- H/InN(000-1), reaction Al(CH3)3(g) + H* → Al(CH3)2* + CH4(g) (exchange with a surface group; the molecule's C atom bonds to the surface group's H atom, and the rest of the molecule stays on the surface) at a surface N atom, fractional H surface coverage 0.75, slab supercell with 1.30 nm² surface area per side: transition-state theory on RPBE//r²SCAN+rVV10 (remark: not checked against measurements) log₁₀ of the rate of crossing the barrier from the gas, per free site, in s⁻¹, at p = 1 Torr and T = 550 °C -1.9, log₁₀ of the rate of crossing the barrier from the gas, per free site, in s⁻¹, at p = 1 Torr and T = 700 °C -1.5, log10(k/s⁻¹) from the adsorbed state at 400 °C 4.4, log10(k/s⁻¹) from the adsorbed state at 550 °C 6.2, log10(k/s⁻¹) from the adsorbed state at 700 °C 7.4
- the reaction CH3CCH* → CH2CCH* + H* on Rh(100): RPBE//rev-vdW-DF2 E_a from the adsorbed reactant 0.72 eV, transition-state level on the energy profile, with the gas-phase reactant as zero -1.59 eV
- wurtzite AlN (space group #186), complex formed by Sc on the Al site and B on the Al site, charge +1, spin 1/2, about Cs symmetry, nucleus: N with 1 B at 1.48 Å, 2 Al at 1.93 Å and 1 Sc at 2.12 Å, 3.25 Å from the atom with the most spin: r²SCAN on HSE06 geometries C_Q(¹⁴N) 1.07 MHz, net unpaired spin inside the atomic Voronoi polyhedron 0.025 electrons
- Mo at the coincidence interface of Rh(111) with N-terminated TiN(111), substituting on the most open Rh site, one solute atom per 1.00 nm², matched at 16:13 surface cells, rotated by 13.9°, TiN strained by -0.4% and -0.4%: DFT-r2SCAN (remark: not checked against measurements; an idealized interface, with no sites tried inside the TiN) solute segregation energy, referenced to a substitutional site in bulk Rh (negative values favour segregation) -0.10 eV
- ordered Hf0.5Zr0.5O2 (space group #7), complex formed by C on the O site and Al on the Hf site, polar orthorhombic phase, Hf and Zr in alternate (001) planes, charge 0, spin 1/2, on the O site with 2 Hf and 1 Zr at a mean 2.11 Å, about C1 symmetry, nucleus: O with 2 Zr at 2.03 to 2.15 Å and 1 Hf at 2.07 Å, 2.74 Å from the atom with the most spin: DFT-HSE06 isotropic part of the ¹⁷O hyperfine tensor -10.7 MHz, anisotropic ¹⁷O hyperfine coupling constant b (A∥ = a + 2b) -4.45 MHz, ¹⁷O quadrupole coupling constant 1.46 MHz, EFG asymmetry parameter η 0.37, net unpaired spin inside the atomic Voronoi polyhedron 0.029 electrons, integrated s spin density inside the atomic PAW sphere 0.001 electrons
- the reaction SiCl4* → SiCl3* + Cl* on Si-terminated tetragonal MoSi2(112) precovered with 14.5 F per nm², 1.24 nm² cell: rev-vdW-DF2 (remark: this method missed its lab check on clean surfaces' barriers; the layer has a lower arrangement that the search missed; the saddle has no imaginary mode on a rigid slab; the surface itself rearranges; may include a further rebuilding of the surface; the saddle is mainly another motion than the bond's breaking) transition-state level on the energy profile, with the gas-phase reactant as zero 2.80 eV, TS energy shift, covered minus clean surface, gas-referenced 2.39 eV
- a-In–Ga–Zn–O with cation ratio In:Ga:Zn = 1:3:6, Zn atom (with a share of the trapped electrons; neighbours O at 1.99, 2.03 and 2.15 Å; nearest metal Zn at 2.41 Å; 2.61 Å from the defect) at interstitial H (charge -1; as a hydroxyl; nearest metals Zn at 2.6 Å, Zn at 2.6 Å, Zn at 2.6 Å, Ga at 2.6 Å and Zn at 2.8 Å): DFT-r2SCAN (remark: a learned potential made the glass; it may ionize in a larger cell; metals trap two of the electrons, and in HSE06 such forms are almost never as stable as charge +1; includes a lasting rearrangement of the glass) gain ΔN_s in sphere-integrated s-state occupation, referenced to the same atom in the defect-free system 0.12
- gas-phase formation of SiF3N(CH3)2 and H2 from SiHF2N(CH3)2 and HF by protonolysis: ωB97X-D3(BJ) new Si–F bond length in the first product 1.58 Å, BO_Mayer(Si–F) of the new bond in product 1 1.15, Hirshfeld charge q(Si) in the first product 0.60 e, r(H-H) for the newly formed bond in product 2 0.76 Å, second-product Mayer bond order for the new H-H bond 1.00
- bare TiN(100), surface Ti atom (bonded to 5 N, and to Cl of the adsorbate; level with the adsorbate-free surface's top heavy atom; one of 3 alike) beside intact adsorbed WOCl4, coverage 0.86 per nm²: r²SCAN ΔSCF on r²SCAN+rVV10 geometries (remark: its lab check passed, but had no case like this; its calibration, in a metal, may not carry over) Ti 2p3/2 core-level binding energy (CLBE, Fermi-level reference, aligned to one measured peak) 455.04 eV
- glassy InGaZnO4, O atom (bonded to 3 In; 3.32 Å from the defect) at an O vacancy with one H 2.3 Å away (charge -1; as H on metal; the missing O was bonded to 3 In and 1 Ga; the metals nearest to the vacant site are In at 1.9 Å, In at 1.9 Å, Ga at 2.1 Å, In at 2.6 Å and Ga at 3.6 Å): DFT-r2SCAN (remark: such values missed their lab check; a learned potential made the glass; it may ionize in a larger cell; metals trap two of the electrons, and in HSE06 such forms are almost never as stable as charge +1) ¹⁷O quadrupole coupling C_Q (eQV_zz/h) 4.68 MHz, EFG asymmetry parameter η 0.71
- β-Si3N4(0001) surface with 6.0 NH2/nm² and 6.0 NH/nm², reaction Ga-N-H* + Ti(NMe2)4 → Ga-N-Ti(NMe2)3* + HNMe2 (next cycle's ligand exchange; following N-H* + GaMe3 → N-GaMe2* + CH4 and then N-GaMe2* + NH3 → N-GaMe(NH2)* + CH4 and then N-GaMe(NH2)* + NH3 → N-Ga(NH2)2* + CH4; the grafted Ga is bonded to one N and one NH2 of the surface), 1.50 nm² surface cell: r²SCAN+rVV10 ΔZPE (adsorbed reactants → transition state) -0.13 eV, ΔE_ZPE of the TS, referenced to infinitely separated reactants -0.08 eV, ZPE correction to E_ads (before reaction) 0.05 eV, zero-point vibrational energy (ZPVE) correction to the energy of reaction, from separated reactants to separated products 0.02 eV
- gaseous Ti(NMe2)4, name: tetrakis(dimethylamido)titanium (TDMAT): binary-encounter-Bethe (BEB) theory on G0W0 levels//ωB97X-D3(BJ) (remark: not checked against measurements) Maxwell-averaged electron ionisation rate coefficient ⟨σv⟩ at T_e = 2 eV 1.8e-15 m³/s, Maxwell-averaged electron ionisation rate coefficient ⟨σv⟩ at T_e = 3 eV 1.1e-14 m³/s, Maxwell-averaged electron ionisation rate coefficient ⟨σv⟩ at T_e = 5 eV 6.2e-14 m³/s, Maxwell-averaged electron ionisation rate coefficient ⟨σv⟩ at T_e = 10 eV 2.9e-13 m³/s
- Ge(110), with one H on each top Ge atom, etch step (*Ge)(*GeH)2Ge• + CF3I(g) → (*Ge)(*GeH)2GeI + CF3(g) (the dangling bond taking I from CF3I), 1.36 nm² cell: rev-vdW-DF2//r²SCAN+rVV10 (remark: not checked against measurements) E_ads of the reactant (negative if bound) -0.26 eV, energy of the separated products relative to the separated reactants -0.20 eV, reaction energy before product desorption (relative to isolated reactants) -0.40 eV, energy required to desorb the volatile reaction product 0.20 eV
- Pd(001)/w-AlN(0001)/Pd(001) capacitor in short circuit, 8 cation layers thick, fcc Pd strained to match the film, abrupt interfaces, single domain: HSE06 band edges on the r²SCAN+rVV10 line-up (remark: this method missed its lab check) electron barrier height for polarization directed away from the interface 3.71 eV, conduction-band offset from the electrode Fermi level (P toward the interface) 3.25 eV, p-type Schottky barrier with polarisation pointing away from the interface 1.94 eV, hole barrier height for polarization directed toward the interface 2.41 eV
- a-Si:H (10% H, H12Si108 cell), reaction Si-H + HBr → Si-Br + H2 of one molecule with one Si-H bond, selected Si–H bond, r = 1.49 Å, low TS energy, Si (attacked) 1.49 Å from H and 2.37, 2.42, 2.48 Å from its Si neighbours, H (leaving) bound to 1 Si: r²SCAN on r²SCAN+rVV10 geometries (remark: not checked against measurements; a learned potential made the glass; some cells of the glass have a lower form) pre-reaction complex (PRC) formation energy from the free gas molecule and the empty glass host 0.22 eV
- bilayer of a-Al2O3 on top of a-In3GaZn2O8, O atom (bonded to 2 Al at 1.77 to 1.79 Å and 1 In at 2.18 Å; 2.6 Å from the defect's centre; 2.2 Å into the amorphous Al2O3 from the interface) at an O vacancy (charge +2; 1.2 Å into the amorphous Al2O3 from the interface) in a stack: PBEsol ΔSCF on HSE06 geometries (remark: atoms' shifts narrowly missed their lab check; one small model of the interface; includes a wider rearrangement of the stack) O 1s core-level shift relative to the same atom in the defect-free structure 0.04 eV, O 1s binding-energy shift excluding final-state screening, vs. the same atom with no defect -0.03 eV, final-state term of ΔE_B(O 1s) relative to the same atom in the defect-free model 0.07 eV